SiH(CO)⁻ formation by electron attachment to gas-phase SiH2(CO) with loss of a neutral hydrogen atom
functional: PBE0-D3(BJ)//ωB97X-D3(BJ)
remark: not checked against measurements
thermochemical reaction threshold ΔE(0 K): 1.35 eV

amorphous Si3N4 with 4.3×10¹⁴ cm⁻² NH2 and 4.3×10¹⁴ cm⁻² NH, methoxo(methyl)bis(methylcyclopentadienyl)hafnium adsorbed on a full inhibitor layer of butanal (bound by butanal → C4H8O*; 0.9 per nm²), surface cell area 1.16 nm²
functional: HSE06-D3(BJ)//r2SCAN+rVV10
remark: not checked against measurements; one patch of a glass that a learned potential made; the slab has a lower form
E_ads of the molecule (negative = bound): -1.21 eV

diamond cubic elemental silicon, bromine substitutional (Br_Si), charge state +1, free-carrier scattering neglected, defect concentration 1 × 10²⁰ cm⁻³
functional: r2SCAN + T-matrix and Boltzmann transport
remark: this method missed its lab check on dopants that give free carriers; rough, as its electronic state depends on the k-points
phonon thermal conductivity at 300 K with mean free paths limited to 20 nm by boundary scattering: 12.9 W/m-K
phonon thermal conductivity at 300 K with mean free paths limited to 100 nm by boundary scattering: 23.1 W/m-K
phonon thermal conductivity at 300 K with mean free paths limited to 1000 nm by boundary scattering: 32.8 W/m-K

amorphous InGaZnO4 of low density (5.53 g/cm³), In atom (bonded to 5 O at 2.06 to 2.36 Å), defect-free, quenched sample 8
functional: LAK on r2SCAN geometries
remark: such values missed their lab check, which had only other elements; a learned potential made the glass
C_Q(¹¹⁵In): 463 MHz

gas-phase reaction e + Mo(CO)(PF3) → CO⁺ + Mo(PF3) + 2e
functional: CCSD(T)//ωB97X-D3(BJ)
remark: not checked against measurements; some of this molecule's thresholds have a large triples correction; a ground state's spin is unsure
thermochemical reaction threshold ΔE(0 K): 15.83 eV

AlH3Cl adsorbed on Mo(110)
functional: r2SCAN+rVV10//rev-vdW-DF2
remark: the same calculation in rev-vdW-DF2 missed its lab check; a bond is so stretched that an adsorbate may be little more than its pieces; some starts fell apart, so it may be short-lived
energy of formation from Al(s), HCl(g) and H2(g): -3.80 eV

uncovered (110) face of tungsten, S atom (bonded to H and C, and to 2 W of the surface) of intact adsorbed MeSH, adsorbed at an areal density of 0.88/nm²
functional: r2SCAN on r2SCAN+rVV10 geometries
remark: at best metastable, as a reacted form is lower
Bader effective charge of sulfur in the ground state: -0.21 e
Q_Bader of S (final state, incl. core-hole charge): -0.39 e
Bader electrons gained by the adsorbate upon core-hole creation (overestimates the charge transfer): 0.77

a-InGaZnO (In:Ga:Zn = 5:1:6), O atom (bonded to 2 In and 1 Ga at 1.86 to 2.21 Å), quenched structure 3, no defects
functional: HSE06 on r2SCAN geometries
remark: such values missed their lab check; a learned potential made the glass
¹⁷O quadrupole coupling C_Q (eQV_zz/h): 2.97 MHz

isolated neutral K–V atom pair, lowest-energy electronic solution found
functional: scalar-relativistic r2SCAN
E_HOMO at R = 1.8 Å: -2.96 eV
E_HOMO at R = 2 Å: -2.27 eV
E_HOMO at R = 2.2 Å: -2.08 eV
E_HOMO at R = 2.4 Å: -3.03 eV
E_HOMO at R = 2.6 Å: -2.93 eV

alpha-quartz silicon(IV) oxide, defect pair of an aluminum-on-silicon substitution and an aluminum-on-silicon substitution (Al_Si–Al_Si), charge -1, spin 1/2, about C1 symmetry, nucleus: Si with 4 O at 1.58 to 1.62 Å, 3.47 Å from the atom with the most spin
functional: DD-PBE0 on HSE06 geometries
remark: the isotropic part lacks core polarization
²⁹Si isotropic hf coupling (A_xx + A_yy + A_zz)/3: 0.54 MHz
axial component b of the ²⁹Si hyperfine tensor (A∥ = a + 2b): -0.34 MHz

carbon [Fd-3m], 3-layer microtwin on (111), both boundaries taken together
functional: PBEsol on r2SCAN geometries
remark: not checked against measurements
fault energy per unit area: 197 mJ/m²

unsupported (100) nanosheet comprising 8 cationic layers of t-HfO2 (P42/nmc), Miller indices based on a 3.6 × 3.6 × 5.2 Å unit cell, relaxed in-plane lattice constants, areas taken before relaxation, unpassivated
functional: r2SCAN on r2SCAN+rVV10 geometries
remark: not checked against measurements; the film left that phase as it relaxed, and what it became depends on the search
surface excess energy per unit area relative to the parent crystal, averaged over both sides: 0.857 J m⁻²
relative energy with the bulk monoclinic (P21/c) phase set to zero: 393.4 meV per cation
absolute electrostatic potential energy difference between the vacuum regions on either side of the slab: 0.00 eV

COOH/NiSi(111) with mixed Ni/Si termination
functional: RPBE//rev-vdW-DF2
remark: the same calculation in rev-vdW-DF2 missed its lab check
energy of formation from H2O(g), CH4(g) and H2(g): 1.82 eV

a-InGaZnO (In:Ga:Zn = 1:3:6), O atom (bonded to 1 Ga and 3 Zn at 1.87 to 2.25 Å), quenched structure 2, no defects
functional: LAK on r2SCAN geometries
remark: such values missed their lab check; a learned potential made the glass
¹⁷O quadrupole coupling C_Q (eQV_zz/h): 3.25 MHz

Ni(C2H5)Cl* → Ni(C2H4)Cl* + H* on Al/Ni-terminated NiAl(110)
functional: harmonic transition-state theory on r2SCAN+rVV10//rev-vdW-DF2
remark: the same calculation in rev-vdW-DF2 missed its lab check on barriers; the barrier may be too low, as DFT didn't follow the whole path
log₁₀ of the forward rate constant k_f (s⁻¹) at 200 °C: 8.3
log₁₀ of the forward rate constant k_f (s⁻¹) at 300 °C: 9.1
log₁₀ of the forward rate constant k_f (s⁻¹) at 400 °C: 9.6
log10 of the reverse rate coefficient in s⁻¹ per surface site at 300 °C, for unit coverages of the reacting species: 6.5

the gas-phase dissociative ionization e⁻ + HCNH → HCN⁺ + H + 2 e⁻, parent molecule: iminomethyl radical
functional: ωB97M-V//ωB97X-D3(BJ)
remark: not checked against measurements
thermochemical reaction threshold ΔE(0 K): 14.16 eV

F-doped amorphous In-Ga-O (one F_O, In:Ga = 1:5), O site, first coordination shell in the undefected structure: 2 Ga (1.85, 1.86 Å) + 1 In (2.18 Å)
functional: HISS
remark: a learned potential made the glass; not checked against measurements; one site in one model
energy of the oxygen vacancy filling reaction with half a molecule of F2 (defect charge 0 unfilled and +1 filled, Fermi level at the conduction band minimum, negative if favoured): -3.84 eV
energy of the oxygen vacancy filling reaction with half a molecule of F2 (defect charge +2 unfilled and +1 filled, Fermi level at the conduction band minimum, negative if favoured): -6.44 eV

gaseous MoCp(OH)⁻, doublet, anion of: (cyclopentadienyl)(hydroxo)molybdenum
functional: ωB97X-D3(BJ)
E_ZPE: 2.579 eV

gas-phase reaction Nb(CH3)3Cl2 → Nb(CH3)3Cl + Cl
functional: a collision-limit estimate on r2SCAN-D4//PBE0-D3(BJ) with Lindemann falloff
remark: not checked against measurements
log10(k_max / s⁻¹) at 300 °C in 100 Pa N2, with k_max an upper bound on the rate constant: -16.8

clean (0001) facet of Ru, dicarbonyl(cyclopentadienyl)cobalt adsorbed on a full inhibitor layer of bis(dimethylamino)dimethylsilane (bound by SiMe2(NMe2)2 → SiC6H17N2* + ½ H2; 1.9 per nm²), surface cell area 1.57 nm²
functional: r2SCAN+rVV10
remark: it binds more strongly between the inhibitors
shortest H(molecule)–H(inhibitor) distance: 2.29 Å
z(Co, precursor) − z(top heavy atom, undisturbed layer): 1.3 Å
Bader net charge of the adsorbate: -0.02 e

free-standing Hf0.5Zr0.5O2 slab (parent phase: monoclinic P21/c, orientation: (-101), cation layers: 10), plane-by-plane Hf/Zr ordering, uncovered surfaces
functional: r2SCAN+rVV10
remark: not checked against measurements
γ_surf (mean of both faces): 1.75 J m⁻²
relative energy with the bulk monoclinic (P21/c) phase set to zero: 381.8 meV per cation
absolute electrostatic potential energy difference between the vacuum regions on either side of the slab: 0.01 eV

monoclinic zirconium(IV) oxide [P2_1/c], iron-on-zirconium substitution (Fe_Zr), charge +1, spin 5/2, about C1 symmetry, nucleus: O with 1 Fe at 2.07 Å and 3 Zr at 2.11 to 2.24 Å, 2.07 Å from the atom with the most spin
functional: HSE06
p contribution to the site's PAW-sphere spin magnetisation: 0.093 electrons

gas-phase reaction NiBr2 + SiH4 → NiHBr + SiH3Br
functional: transition-state theory on ωB97M(2)//PBE0-D3(BJ)
remark: not checked against measurements; the saddle lies below the separated products; the program warned about an electronic state; oxidative addition wasn't searched
log10 k_eff (s⁻¹) per molecule at 100 Pa co-reactant pressure and 200 °C: -2.6
log10 k_eff (s⁻¹) per molecule at 100 Pa co-reactant pressure and 300 °C: -1.3
log10 k_eff (s⁻¹) per molecule at 100 Pa co-reactant pressure and 400 °C: -0.4

thin Ta layer, melted and quenched, on top of an fcc-Cu(111) surface, layer with 26 atoms nm⁻², mean of 2 structures, cell cross-section 89 Å²
functional: PBEsol + Boltzmann transport
remark: the same calculation in r2SCAN missed its lab check; a learned potential made the layer; so thin a layer can crystallize, which makes the result depend on the cell
degree of diffuse electron scattering, 1 - p (0 when purely specular): 0.867
excess resistivity × film thickness per surface, thick-film limit: 10.01 μΩ cm nm